{"compound": "aqueous [Fe(OH)3(H2O)]⁻ ion", "system": "tetrahedral, quintet", "method": "ωB97M-V/SMD//B3LYP-D4 with 12 explicit outer waters", "⟨Σq_IAO⟩ of the outer waters [e]": -0.43}
{"compound": "aqueous [Zn(OH)4]²⁻", "system": "tetrahedral, singlet", "method": "ωB97M-V/SMD//B3LYP-D4 with 12 explicit outer waters", "⟨Σq_IAO⟩ of the outer waters [e]": -0.85}
{"compound": "C6H13NO4 in an aqueous medium", "system": "singlet, protonated at alcohol O ×2 and amine N; ligand, in any protonation state: bicinate", "method": "ωB97M-V/SMD//B3LYP-D4 with 12 explicit outer waters", "⟨Σq_IAO⟩ of the outer waters [e]": -0.22}
{"compound": "aqueous [CrO3(OH)]⁻ ion", "system": "tetrahedral, S = 0", "method": "ωB97M-V/SMD//B3LYP-D4 with 12 explicit outer waters", "⟨Σq_IAO⟩ of the outer waters [e]": -0.14}
{"compound": "[Cd(OH)4]²⁻ dianion in the aqueous phase", "system": "tetrahedral, S = 0", "method": "ωB97M-V/SMD//B3LYP-D4 with 12 explicit outer waters", "⟨Σq_IAO⟩ of the outer waters [e]": -0.89}
{"compound": "C7H5NO4 in an aqueous medium", "system": "singlet, protonated at carboxyl O ×2; ligand, in any protonation state: dipicolinate", "method": "ωB97M-V/SMD//B3LYP-D4 with 12 explicit outer waters", "⟨Σq_IAO⟩ of the outer waters [e]": 0.08}
{"compound": "[W(OH)4(H2O)2](aq)", "system": "oct., spin mult. 3", "method": "ωB97M-V/SMD//B3LYP-D4 with 12 explicit outer waters", "⟨Σq_IAO⟩ of the outer waters [e]": -0.03}
{"compound": "aqueous C6H5N3", "system": "singlet, protonated at ring N; ligand, in any protonation state: benzotriazole", "method": "ωB97M-V/SMD//B3LYP-D4 with 12 explicit outer waters", "⟨Σq_IAO⟩ of the outer waters [e]": -0.08}